bare alpha-Al2O3 (0001), surface Al atom (bonded to 3 O, and to Cl of the adsorbate; 0.3 Å above the adsorbate-free surface's top heavy atom) beside reacted SiCl4 (split into Cl3Si (on Al and O) and Cl (on Al)), adsorbed at an areal density of 0.73/nm² by HSE06 ΔSCF on r2SCAN+rVV10 geometries (remark: its lab check passed, but had no case like this; other products may be lower) => Al 2p3/2 CLS relative to the substrate component 0.30 eV